When hexafluoroacetylacetone (enol) adsorbed on fluorinated wurtzite ZnO(10-10), with 11.9 F per nm² (adsorbed without dissociation, 0.75/nm²) is calculated with r2SCAN+rVV10 (remark: the surface is metastable, as it has a lower form; at best metastable, as a reacted form is lower in r2SCAN+rVV10; a bond of the surface opens), the shortest interfacial O-Zn bond, adsorbate O to substrate Zn is 2.04 Å, the maximum change in C–C bond length upon adsorption is -0.030 Å, the maximum change in C–O bond length upon adsorption is 0.029 Å and the maximum change in C–F bond length upon adsorption is 0.020 Å. When boron replacing oxygen (B_O) in bixbyite In2O3 is calculated with DD-RSH-CAM (remark: this charge state isn't settled), the nearest-neighbour B–O distance, charge state +5 is 1.45 Å, the off-center displacement of B (charge state +5) is 2.56 Å, the nearest-neighbour B–O distance, charge state +4 is 1.46 Å, the off-center displacement of B (charge state +4) is 2.60 Å, the nearest-neighbour B–O distance, charge state +3 is 1.46 Å and the off-center displacement of B (charge state +3) is 2.66 Å. We ran r2SCAN+rVV10//rev-vdW-DF2 on the loss of one H atom from adsorbed CH3C(O)O to the Ru(0001) surface, leaving CH2C(O)O* and H* (remark: the same calculation in rev-vdW-DF2 missed its lab check) and found that its transition-state energy relative to the adsorbed reactant is 0.75 eV. We ran transition-state theory on optB88-vdW//r2SCAN+rVV10 on tetrakis(dimethylamido)hafnium adsorbed on a full inhibitor layer of (dimethylamino)trimethylsilane (bound by SiMe3(NMe2) + H* → SiC3H9* + C2H7N; 3.4 per nm²), less one molecule per cell, on amorphous InGaZnO4 surface bearing 6.9 OH groups per nm² (supercell area 1.16 nm², p_gas = 10 Pa) (remark: not checked against measurements; one patch of a glass that a learned potential made; the slab has a lower form; with estimated vibrations) and found that its log10(equilibrium coverage) of the molecularly adsorbed species at 250 °C, as a fraction of sites and with reactions neglected is -5.8. We ran r2SCAN+rVV10 on a (111)-stacked superlattice of perovskite-structured SrTiO3 and BaTiO3 (stress-free R3m phase, 1/1 cation-plane repeat, referred to the pseudocubic cell with a ≤ b ≤ c) (remark: not checked against measurements; the cell is polar, so this may be a frozen ferroelectric's response; omits the quantum motion that keeps real SrTiO3 non-polar) and found that its formal-charge ionic polarization is 18.4 μC/cm². We ran DD-PBE0 on HSE06 geometries on cobalt replacing silicon (Co_Si) in 4H-SiC (space group No. 186) (4H host, h site of the Si sublattice, -2 charge state, spin-3/2, near-C3v symmetry) and found that its N↑ − N↓ summed over all C atoms is 0.42 electrons, its N↑ − N↓ summed over all Co atoms is 2.36 electrons and its N↑ − N↓ summed over all Si atoms is 0.22 electrons. When the gas-phase dissociative electron attachment e⁻ + 4-CF3C6H4NH2 → C7H6F2N⁻ (SMILES Nc1ccc([C](F)F)cc1) + F (parent molecule: 4-(trifluoromethyl)aniline) is calculated with r2SCAN-D4//ωB97X-D3(BJ) (remark: not checked against measurements), the thermochemical threshold Eth(0 K) is 4.29 eV. We ran ωB97M-V//ωB97X-D3(BJ) on gaseous Ta(OMe)⁺ (quartet, cation of: methoxotantalum) (remark: the doublet is spin-contaminated, so the true gap may differ much; a ground state's spin is unsure) and found that its relative electronic energy of the doublet state (quartet = 0) is 0.04 eV.